DFT results

1. cubic GaAs, +0.75% [110]/[001] shear strain: HSEsol computed direct band gap 1.159 eV; vs measured: unstrained GaAs (cubic, F-43m): band gap 1.35 eV
2. Zn2STe in R3m, -1% uniaxial strain along [0001]: PBEsol computed direct band gap 0.299 eV
3. zinc-blende InP in F-43m, -1.5% biaxial strain parallel to (001): PBE0@PBE computed direct band gap 2.005 eV; vs measured: unstrained InP (cubic (-43m), F-43m): band gap 1.35 eV
4. wurtzite ZnO, -1% biaxial strain parallel to (0001): HSE06 computed direct band gap 2.507 eV; vs measured: unstrained ZnO (wurtzite, P63mc): band gap 3.37 eV (bulk)
5. alpha-AlLiO$_{2}$: HSE06 computed direct band gap 8.446 eV
6. HgZnSe2 in P3m1, on the lattice of HgZnS2: PBEsol (remark: doubtful: the gap is so narrow that the bands may be crossed or inverted) computed direct band gap 0.100 eV
7. GaIn$_{2}$N$_{3}$ in P-3m1, at the lattice parameters of Sc$_{2}$GaN$_{3}$: GW (G0W0@PBE) computed direct band gap 2.200 eV
8. rhombohedral TiBaO$_{3}$: TPSS computed direct band gap 2.870 eV; vs measured: TiBaO3 (P4mm): smallest direct gap 3.05 eV (298 K, optical absorption)